Simulation summary

Task: estimate the r2SCAN result for AgPt8 in I4/mmm, No. 139.
Answer: calculated band gap 0.0 eV

Q: What does LAK give for MgY2Li in P4mm?
A: The calculated band gap is 0.0 eV.

Q: What does LAK give for MgNbGa2 in P4/mmm (on the lattice of MgZrGa2)?
A: The calculated band gap is 0.0 eV.

Q: What does DD-r²SCANH give for RbHI2 in C2/c (on the lattice of CsHI2)?
A: The calculated band gap is 6.2 eV.